DFT results

scalar-relativistic LDA predicts that an isolated pair of neutral Be and Nb atoms (lowest electronic state found, relative to the separate atoms) (remark: not checked against measurements) has an E_int at R = 0.8 Å of 82.47 eV, an E_int at R = 0.9 Å of 50.42 eV, an E_int at R = 1 Å of 30.53 eV, an E_int at R = 1.1 Å of 18.47 eV, an E_int at R = 1.2 Å of 11.31 eV and an E_int at R = 1.3 Å of 7.165 eV.
scalar-relativistic MP2 gives an isolated pair of neutral Ti and Re atoms (lowest electronic state found, relative to the separate atoms) (remark: not checked against measurements) an E_int at R = 0.9 Å of 210.5 eV.
scalar-relativistic Hartree-Fock predicts that the isolated neutral Ne–Cr diatomic system (lowest potential curve found, separated-atom asymptote set to zero) (remark: not checked against measurements) has an E_int at R = 0.4 Å of 1018.4 eV, an E_int at R = 0.45 Å of 716.6 eV, an E_int at R = 0.5 Å of 513.1 eV, an E_int at R = 0.6 Å of 280.7 eV, an E_int at R = 0.7 Å of 168.3 eV and an E_int at R = 0.8 Å of 109.6 eV.
scalar-relativistic CCSD(T) gives an isolated pair of neutral Li and Ni atoms (lowest electronic state found, relative to the separate atoms) (remark: not checked against measurements) an E_int at R = 0.07 Å of 10358.6 eV, an E_int at R = 0.1 Å of 6077.9 eV, an E_int at R = 0.125 Å of 4253.8 eV, an E_int at R = 0.15 Å of 3117.3 eV, an E_int at R = 0.2 Å of 1802.8 eV and an E_int at R = 0.25 Å of 1106.7 eV.
scalar-relativistic LDA predicts that the isolated neutral Ar–Se diatomic system (lowest potential curve found, separated-atom asymptote set to zero) (remark: not checked against measurements) has an E_int at R = 0.2 Å of 11265.8 eV, an E_int at R = 0.25 Å of 6889.6 eV, an E_int at R = 0.3 Å of 4467.1 eV, an E_int at R = 0.35 Å of 3060.8 eV, an E_int at R = 0.4 Å of 2198.9 eV and an E_int at R = 0.45 Å of 1616.2 eV.
scalar-relativistic r2SCAN gives the Re + Re system (two neutral atoms in free space) (lowest potential curve found, separated-atom asymptote set to zero) (remark: not checked against measurements; lacks spin-orbit coupling, which matters here) an E_int at R = 1.1 Å of 164.6 eV, an E_int at R = 1.2 Å of 97.96 eV, an E_int at R = 1.3 Å of 57.07 eV, an E_int at R = 1.4 Å of 31.78 eV, an E_int at R = 1.5 Å of 16.38 eV and an E_int at R = 1.6 Å of 7.191 eV.
scalar-relativistic MP2 gives the isolated neutral O–Ag diatomic system (lowest potential curve found, separated-atom asymptote set to zero) (remark: not checked against measurements) an E_int at R = 1.1 Å of 29.79 eV, an E_int at R = 1.2 Å of 17.10 eV, an E_int at R = 1.3 Å of 9.278 eV, an E_int at R = 1.4 Å of 4.609 eV, an E_int at R = 1.5 Å of 1.761 eV and an E_int at R = 1.6 Å of 0.020 eV.
scalar-relativistic ωB97M-V gives the isolated neutral Mg–Te diatomic system (lowest potential curve found, separated-atom asymptote set to zero) (remark: not checked against measurements) an E_int at R = 0.6 Å of 699.4 eV, an E_int at R = 0.7 Å of 435.8 eV, an E_int at R = 0.8 Å of 270.2 eV, an E_int at R = 0.9 Å of 167.8 eV, an E_int at R = 1 Å of 106.6 eV and an E_int at R = 1.1 Å of 69.74 eV.
scalar-relativistic PBE0 gives an isolated pair of neutral Se and Sb atoms (lowest electronic state found, relative to the separate atoms) (remark: not checked against measurements) an E_int at R = 0.3 Å of 10311.6 eV, an E_int at R = 0.35 Å of 6995.1 eV, an E_int at R = 0.4 Å of 4936.7 eV, an E_int at R = 0.45 Å of 3473.2 eV, an E_int at R = 0.5 Å of 2509.6 eV and an E_int at R = 0.6 Å of 1419.4 eV.
scalar-relativistic ωB97M-V predicts that the isolated neutral C–Cs diatomic system (lowest potential curve found, separated-atom asymptote set to zero) (remark: not checked against measurements) has an E_int at R = 1 Å of 69.84 eV, an E_int at R = 1.1 Å of 44.73 eV, an E_int at R = 1.2 Å of 28.31 eV, an E_int at R = 1.3 Å of 17.79 eV, an E_int at R = 1.4 Å of 11.10 eV and an E_int at R = 1.5 Å of 6.850 eV.
scalar-relativistic r2SCAN gives an isolated pair of neutral Y and Re atoms (lowest electronic state found, relative to the separate atoms) (remark: not checked against measurements) an E_int at R = 0.35 Å of 9870.2 eV, an E_int at R = 0.4 Å of 6782.2 eV, an E_int at R = 0.45 Å of 4767.5 eV, an E_int at R = 0.5 Å of 3372.0 eV, an E_int at R = 0.6 Å of 1775.8 eV and an E_int at R = 0.7 Å of 1013.7 eV.
scalar-relativistic ωB97M-V gives an isolated pair of neutral Rh and Au atoms (lowest electronic state found, relative to the separate atoms) (remark: not checked against measurements) an E_int at R = 1.5 Å of 28.38 eV, an E_int at R = 1.6 Å of 17.65 eV, an E_int at R = 1.8 Å of 5.804 eV, an E_int at R = 2 Å of 0.726 eV, an E_int at R = 2.2 Å of -1.369 eV and an E_int at R = 2.4 Å of -2.122 eV.
scalar-relativistic r2SCAN gives the isolated neutral F–V diatomic system (lowest potential curve found, separated-atom asymptote set to zero) (remark: not checked against measurements) an E_int at R = 0.125 Å of 10248.5 eV, an E_int at R = 0.15 Å of 7467.1 eV, an E_int at R = 0.2 Å of 4286.7 eV, an E_int at R = 0.25 Å of 2660.7 eV, an E_int at R = 0.3 Å of 1767.0 eV and an E_int at R = 0.35 Å of 1240.4 eV.
scalar-relativistic LDA predicts that the isolated neutral Ti–Zr diatomic system (lowest potential curve found, separated-atom asymptote set to zero) (remark: not checked against measurements) has an E_int at R = 0.6 Å of 857.1 eV, an E_int at R = 0.7 Å of 511.0 eV, an E_int at R = 0.8 Å of 302.4 eV, an E_int at R = 0.9 Å of 180.4 eV, an E_int at R = 1 Å of 111.3 eV and an E_int at R = 1.1 Å of 67.78 eV.
scalar-relativistic CCSD(T) predicts that the isolated neutral Sc–W diatomic system (lowest potential curve found, separated-atom asymptote set to zero) (remark: not checked against measurements) has an E_int at R = 0.9 Å of 219.8 eV.
scalar-relativistic Hartree-Fock predicts that the isolated neutral He–Ge diatomic system (lowest potential curve found, separated-atom asymptote set to zero) (remark: not checked against measurements) has an E_int at R = 2.2 Å of 0.201 eV and an E_int at R = 2.4 Å of 0.104 eV.